Simulation summary

Within r²SCAN, bismuth interstitial in amorphous La2O3 (E_F at midgap) (remark: not checked against measurements; a learned potential made the glass) is found to have a q of the most stable charge state of 1 e.